DFT results

## zirconium diarsenide (ZrAs2) (I4/mcm), (112) surface plane
r2SCAN results
surface energy σ: 1.2 J m-2

## Cu1 Ga1 Mg2 Se4(101) surface (I-42m)
r2SCAN results
surface energy σ: 0.5 J m-2

## Hg3 Mg8 Tc1 Te12 (P1)
r2SCAN+rVV10 results
mass density: 4.98 g/cm^3
ΔE vs. competing phases: 109 meV/atom
cohesive energy per atom: 2.87 eV atom⁻¹

## lithium dimolybdate (Li2Mo2O7) (P-1), (10-1) surface plane
r2SCAN+U+rVV10 results
ionization energy: 7.5 eV

## B2 Co1 O6 V1 (R-3)
r2SCAN results
net spin moment: 0.2 μB per atom

## C2 Sc1 Zr1(11-20) surface (R-3m), slab: large
r2SCAN results
meta-GGA (r2SCAN) adsorption energy for *F: -2.41 eV

## La3TaSeS6 (P63)
r2SCAN results
E_f: -2.0 eV atom⁻¹

## Ag1 As1 O4 Zn1(10-10) surface (P63)
r2SCAN results
surface energy σ: 0.7 J m-2

## F1 K1 O5 Rb1 Se1 V1 (P21/c)
r2SCAN results
shear modulus of elasticity: 7 GPa
Young's modulus E: 18 GPa

## O14 Sn9 (P2/c)
HSE06 results
calculated lowest direct bandgap: 0.91 eV

## BaCdTiTe4 (Ama2)
r2SCAN+rVV10 results
net spin moment: 0.0 μB per atom

## Au1 Sc1 Si1 (F-43m)
r2SCAN results
E_f: -0.7 eV atom⁻¹